Computed values

Formula; Space group; Case; Method; Remark; Result
copper indium silicide Cu₆InSi; Pmm2; neutral H interstitial, 32 atoms/cell; optPBE-vdW; -; density of electronic states g(E) within roughly 0.4 eV on either side of the Fermi level 0.265 states/eV per atom
chromium nickel telluride CrNi₃Te₄; P-43m; neutral missing Te atom, 32 atoms/cell; PBEsol; -; "density of electronic states g(E) within roughly 0.4 eV on either side of the Fermi level 0.776 states/eV per atom; spin polarisation near the Fermi level -2.49 %; maximum local spin moment 0.211 μB"
Hf₆PdGa₂ intermetallic; P-62m; neutral missing Ga atom, 27 atoms/cell; AM05; -; density of electronic states g(E) within roughly 0.4 eV on either side of the Fermi level 0.958 states/eV per atom
tantalum titanium vanadium carbide Ta₃Ti₂V₂C₇; R-3m; F-for-C substitution (next to 6 Ta), F doping level: 14.3%; r2SCAN-L; -; density of electronic states g(E) within roughly 0.4 eV on either side of the Fermi level 0.421 states/eV per atom
strontium niobium oxide SrNbO₃; R-3c; -; r2SCAN+rVV10; doubtful; density of electronic states g(E) within roughly 0.4 eV on either side of the Fermi level 0.296 states/eV per atom
Ba4Mo2S7O; C2/m; -; PBEsol; -; "density of electronic states g(E) within roughly 0.4 eV on either side of the Fermi level 0.443 states/eV per atom; G_Hill 35.24 GPa; polycrystalline Young's modulus (Hill) 91.30 GPa; maximum zone-centre vibrational frequency of the computational cell 567.1 cm-1; energy of mixing ΔE_mix (reference states: Ba₂MoO₄ and Ba₂MoS₄, both in space group I4/mmm) -9.809 meV per atom; polycrystalline Poisson's ratio ν (Hill average) 0.295"
chromium tungsten nitride CrWN₂; Cm; Nb-for-W substitution, 1 of 8 replaced; r²SCAN; -; "density of electronic states g(E) within roughly 0.4 eV on either side of the Fermi level 0.342 states/eV per atom; spin polarisation near the Fermi level 1.39 %; M_tot per cell 0.249 μB; maximum local spin moment 2.921 μB"
silver copper thallium chloride AgCuTl₂Cl₆; I4/mmm; neutral missing Cl atom (site 2 of 2), 30 atoms/cell; BLYP; -; density of electronic states g(E) within roughly 0.4 eV on either side of the Fermi level 0.313 states/eV per atom
scandium hafnium nitride Sc₄HfN₅; Immm; B-for-N substitution (site 3 of 3), B doping level: 20%; r²SCAN; -; density of electronic states g(E) within roughly 0.4 eV on either side of the Fermi level 0.272 states/eV per atom
Fe₃Pt₅ intermetallic; P2/m; -; r²SCAN; -; "density of electronic states g(E) within roughly 0.4 eV on either side of the Fermi level 0.614 states/eV per atom; maximum local spin moment 3.493 μB"
full-Heusler FeCo₂Ga; -; -; BEEF-vdW; -; "density of electronic states g(E) within roughly 0.4 eV on either side of the Fermi level 0.424 states/eV per atom; spin polarisation near the Fermi level -1.17 %; maximum local spin moment 2.756 μB"
La₈As₃PS₄; R-3m; neutral antisite As on the S sublattice (site 2 of 2), 32 atoms/cell; HSE06; -; density of electronic states g(E) within roughly 0.4 eV on either side of the Fermi level 0.295 states/eV per atom